Computed values

RPBE ΔSCF on r2SCAN+rVV10 geometries predicts that an S atom (in F3S; bonded to 3 F, and to Co of the surface) of reacted SF6 (split into F3S (on Co) and 3 × F (on Si)) on clean Si-Co-Si trilayer-terminated CoSi₂(111) (0.91 nm⁻² coverage) (remark: not checked against measurements; other products may be lower) has a core-level S 2p3/2 binding-energy shift (relative to S bonded to 6 F in gaseous SF6, after adding the adsorbate-free surface's work function) of -7.18 eV. DD-PBE0 on HSE06 geometries gives a missing O atom complexed with a missing O atom in hexagonal La₂O₃ in P-3m1 (charge +1, spin 1/2, on the O site with 6 La at a mean 2.73 Å and the O site with 4 La at a mean 2.39 Å, about Cs symmetry, nucleus: La with 6 O at 2.33 to 2.76 Å, 3.75 Å from the atom with the most spin) a net spin on the atom (in its Voronoi cell) of -0.030 electrons. r2SCAN+rVV10 predicts that wz-AlN:In,Y with 8.33% In and 8.33% Y as percentages of all cation sites (zero stress, one Al₄₀In₄Y₄N₄₈ special quasirandom structure (SQS)) (remark: the same calculation in HSE06 missed its lab check) has a theoretical band gap (counting any defect levels) of 3.50 eV. HSE06 + Boltzmann transport with a constant relaxation time predicts that tetragonal CaSi₂ (relaxed using the r2SCAN functional) (remark: the same calculation in r2SCAN missed its lab check on Hall coefficients for a constant mean free path) has an ordinary weak-field Hall coefficient at 295 K (negative if electron-like) (field along a) of 2.27 ×10⁻¹⁰ m³/C, an ordinary weak-field Hall coefficient at 295 K (negative if electron-like) (field along c) of 2.12 ×10⁻¹⁰ m³/C and an ordinary weak-field Hall coefficient at 295 K (negative if electron-like) (averaged over directions) of 2.22 ×10⁻¹⁰ m³/C. harmonic transition-state theory on r2SCAN+rVV10//rev-vdW-DF2 gives the bond scission of adsorbed CH₃CNHCH that gives CH₃CNCH* and H* on iridium (111) (remark: the same calculation in rev-vdW-DF2 missed its lab check on barriers) a log10 of the forward rate constant in s⁻¹ (200 °C) of -5.9, a log10 of the forward rate constant in s⁻¹ (300 °C) of -2.5, a log10 of the forward rate constant in s⁻¹ (400 °C) of -0.2 and a log10 of the backward rate constant in s⁻¹ (300 °C, per site at unit coverages) of 0.9. r2SCAN-D4//ωB97X-D3(BJ) gives the gas-phase dissociative electron attachment e⁻ + HfCl3(NHtBu) → HfCl3⁻ + NHtBu (remark: not checked against measurements) a thermochemical threshold energy at 0 K of 3.26 eV. ωB97X-D3(BJ) gives the homogeneous gas-phase silylation step WOF₄ + SiH₄ → WO(SiH₃)F₃ + HF a W-F distance (reacting bond in the first reactant) of 1.85 Å, a W-F Mayer bond order (reacting bond in the first reactant) of 1.02, a Hirshfeld charge on the W in the first reactant of 1.01 e, a H-Si distance (reacting bond in the second reactant) of 1.48 Å and a H-Si Mayer bond order (reacting bond in the second reactant) of 0.96. ωB97M-V//PBE0-D3(BJ) predicts that the gas-phase reaction BCl2(O2CH) → BHCl2 + CO2 (remark: not checked against measurements) has an activation enthalpy at 298 K (one step) of 166.9 kJ/mol, a Gibbs energy of activation at 298 K and 1 bar (one step) of 172 kJ/mol, a Gibbs energy of activation at 500 K and 1 bar (one step) of 175 kJ/mol and a Gibbs energy of activation at 700 K and 1 bar (one step) of 179 kJ/mol. r2SCAN ΔSCF gives a F atom occupying an O lattice site complexed with a missing O atom in Si₂N₂O in Cmc2₁ (charge -1, atom: N with 3 Si at 1.72 to 1.93 Å, 2.6 Å from the defect) (remark: such values missed their lab check) a core-level N 1s binding-energy shift (relative to the perfect crystal) of -1.46 eV, an initial-state part of the N 1s shift (relative to the perfect crystal) of -0.99 eV and a final-state (screening) part of the N 1s shift (relative to the perfect crystal) of -0.47 eV. r2SCAN + Boltzmann transport with a constant mean free path predicts that Au2Pb in Fd-3m (r2SCAN structure) (remark: this method missed its lab check; the bands' parts of the mean Hall coefficient nearly cancel, so unequal scattering could change even its sign) has an apparent carrier density from the size of the mean Hall coefficient at 295 K of 0.306 ×10²² cm⁻³ and a Hall mobility at 295 K per nm of mean free path of 4.80 cm²/(V s). r2SCAN ΔSCF on r2SCAN+rVV10 geometries gives a C atom (bonded to O and Mo, and to O of the surface) of intact adsorbed Mo(CO)6 on hydroxylated monoclinic HfO2(-111), with 2.3 terminal OH and 2.3 bridging OH per nm² (coverage 0.76 per nm²) (remark: its lab check passed, but had no case like this; a bond of the surface opens; less sure, as electrons probably drifted into a level that the hole pulls down) a core-level C 1s binding energy (from the vacuum level of the adsorbate-free surface, calibrated to one measured line) of 292.17 eV. PBEsol predicts that α-PdBi2 in C2/m (r2SCAN structure, axes b < c < a) has a product ρλ of resistivity and mean free path (constant mean free path, from the conductivity's mean over directions) of 17.5 ×10⁻¹⁶ Ω m².